First-principles data

When Zr3Ni3Sb4 (I-43d) is calculated with HSE06+D3, the formation enthalpy is -0.93 eV atom⁻¹.
When CaHfN2 (R-3m) (carriers: holes) is calculated with HSE06 without spin-orbit coupling, at 300 K, the non-SOC HSE06 hole DOS mass is 0.84 mₑ.
We ran DFT (r2SCAN) on HfTe (P4/nmm) and found that its formation enthalpy is -0.78 eV atom⁻¹.
When La4Ni3Ru (Pmm2) is calculated with DFT (r2SCAN), the crystal density is 7.57 g cm⁻³, the energy above the convex hull of competing phases is 41 meV/atom, the cohesive energy (E_coh) is 4.75 eV atom⁻¹ and the DOS(E_F) is 0.72 per eV per atom.
When an YFe(0 1 0) slab (Cmcm) is calculated with DFT (r2SCAN), the surface energy is 0.89 J m⁻².
We ran DFT (r2SCAN) on HfAsSe (Immm) and found that its formation enthalpy is -1.20 eV atom⁻¹.
When Li2MgSnS4 (Pmn21) is calculated with r²SCAN+rVV10, the magnetic moment per atom is 0.00 μB/atom.
We ran G0W0@r²SCAN on Ba3ZnB5O10(PO4) (Pmn21) and found that its calculated G0W0 band gap is 8.06 eV.
When the (010) surface of orthorhombic Ba2SiO4 (Pnma) is calculated with r²SCAN+rVV10, the IE (semilocal DFT) is 5.65 eV and the semilocal EA is 0.24 eV.
When the (111) surface of MgTa2O6 (Pbcn) is calculated with DFT (r2SCAN), the surface energy is 1.36 J m⁻².
When a neutral N monovacancy in LiCrTi2N4 (Imma) (N-rich) is calculated with DFT (r2SCAN), the defect formation enthalpy ΔH_f is 0.93 eV.
When Ba2Sb2S5 (Pca21) is calculated with r²SCAN+rVV10, the modulus of rigidity is 15 GPa and the Young's modulus is 39 GPa.
We ran DFT (r2SCAN) on a MgGa2GeN4(1 0 0) slab (Pmn21) and found that its surface energy is 1.94 J m⁻².
When Zr2InN MAX phase is calculated with r²SCAN+rVV10, the calculated electronic band gap is 0.00 eV.
When SrCa(CO3)2 (P21/m) is calculated with DFT (r2SCAN), the formation enthalpy is -2.44 eV atom⁻¹.
We ran hybrid DFT (HSE06) on gadolinium stannate (Fd-3m) and found that its magnetic moment per atom is 0.00 μB/atom.
When a neutral Te monovacancy in BiSbTe2 (P3m1) (Te-rich) is calculated with r²SCAN+rVV10, the defect formation enthalpy ΔH_f is 1.53 eV.
We ran band alignment in G0W0 (on r²SCAN's bands) on a lithium strontium orthosilicate(10-10) slab (P3121) and found that its E_vac − E_VBM (G0W0, lowest-energy surface) is 6.63 eV and its one-shot GW electron affinity at the most stable facet is -1.24 eV.
When a SrAs2O6(20-21) slab (P-31m) is calculated with DFT (r2SCAN), the surface energy is 0.86 J m⁻².
When CdHfN2 (P3m1) is calculated with DFT (r2SCAN), the formation enthalpy is -0.97 eV atom⁻¹.
We ran DFT (r2SCAN) on fresnoite-type Ba2VSi2O8 and found that its modulus of rigidity is 44 GPa and its Young's modulus is 114 GPa.
When a Mg2Co2I(0001) slab (P63/mmc) is calculated with DFT (r2SCAN), the work function φ is 4.48 eV.
We ran DFT (r2SCAN) on Y2NpRu3 (P4/mmm) and found that its crystal density is 10.17 g cm⁻³, its energy above the convex hull of competing phases is 110 meV/atom, its cohesive energy (E_coh) is 5.60 eV atom⁻¹ and its DOS(E_F) is 0.76 per eV per atom.
We ran r²SCAN+U on SrPbTi2O6 (Amm2) and found that its formation enthalpy is -3.00 eV atom⁻¹.